Simulation summary

## a-InGaZnO$_4$ obtained at a quenching rate of 3 K ps⁻¹, In atom (bonded to 5 O at 2.05 to 2.30 Å), sample 8, generated by quenching, no defect introduced
r2SCAN results
remark: such values missed their lab check, which had only other elements; a learned potential made the glass; the sign means little, as η is near 1
¹¹⁵In NMR quadrupolar coupling parameter C_Q: 302 MHz
η (EFG): 0.99